First-principles data

Crystal & Symmetry & Case & Method & Remark & log₁₀ solubility of N (N/host atomic ratio) at 100 °C & log₁₀ solubility of N (N/host atomic ratio) at 400 °C & log₁₀ solubility of N (N/host atomic ratio) at 800 °C \\
\hline
cubic Ag & Fm-3m, no. 225 & N bound to a monovacancy, vacancies in thermal equilibrium, NH$_{3}$ and H$_{2}$ partial pressures of 1 bar each, neglecting compound formation & PBEsol on rescaled r2SCAN geometries & not checked against measurements; a site further from the vacancy may bind it more & -59.9 & -32.0 & -18.9 \\
tetragonal WSi$_{2}$ & I4/mmm, no. 139 & N interstitial, in 1 bar NH$_{3}$ + 1 bar H$_{2}$, provided no compound precipitates & RPBE on rescaled r2SCAN geometries & not checked against measurements & -49.6 & -27.0 & -16.3 \\
hexagonal WC & P-6m2, no. 187 & N interstitial, N pushes one C aside and takes its lattice position, NH$_{3}$/H$_{2}$ atmosphere at 1 bar of each gas, barring compound formation & DFT (r2SCAN) & not checked against measurements & -61.1 & -33.5 & -20.6 \\
hexagonal MoP & P-6m2, no. 187 & N interstitial, in 1 bar NH$_{3}$ + 1 bar H$_{2}$, provided no compound precipitates & RPBE on rescaled r2SCAN geometries & not checked against measurements & -45.0 & -24.5 & -14.8 \\
tetragonal RuO$_{2}$ & P4$_{2}$/mnm, no. 136 & N interstitial, N on the O site with the host atom pushed off it, p(N$_{2}$) = 1 bar, assuming no compound formation & RPBE on rescaled r2SCAN geometries & not checked against measurements; run without spin, though r2SCAN would give the crystal moments & -60.2 & -35.2 & -23.5 \\